* Al2GaSe2S, sheet: PBE heat of formation -0.7 eV atom⁻¹